Computed values

r2SCAN meta-GGA predicts that rock salt Ga0.75Sc0.25N with Al on 25% of the cation sites (stress-free, one quasi-random Ga24Sc12Al12N48 cell) (remark: the same calculation in HSE06 missed its lab check) has a calculated VBM–CBM gap (counting any defect levels) of 2.39 eV.

HSE06 hybrid DFT predicts that t-phase ZrO₂ (space group P42/nmc) with 6.25 cation% Si and 6.25 cation% Ce (stress-free, Zr₂₈Si₂Ce₂O₆₄ SQS supercell, one configuration) (remark: not checked against measurements; the tetragonal cell is distorted, and is tetragonal only on average) has a calculated VBM–CBM gap (counting any defect levels) of 4.09 eV.

HSE06 on r²SCAN+rVV10 geometries gives the 180° (100) wall between ferroelectric domains of Pca21 orthorhombic ZrO₂ (with the tetragonal pattern reversed and the polar layers in register, at +1% biaxial strain across the polar axis) (remark: not checked against measurements) a calculated VBM–CBM gap (of a single domain, on the supercell's k-mesh) of 5.52 eV, a calculated VBM–CBM gap (with the walls, on the supercell's k-mesh) of 5.22 eV, an E_VBM − E_VBM(single domain) of 0.18 eV and a CBM shift with respect to the single domain of -0.12 eV.

HSE06 on r²SCAN+rVV10 geometries predicts that monoclinic (P21/c) Hf0.75Zr0.25O2 with uncompensated vacancies on 4.69% of the O sites (stress-free, one quasi-random Hf24Zr8O61 cell) (remark: not checked against measurements) has a calculated VBM–CBM gap (counting any defect levels) of 1.65 eV.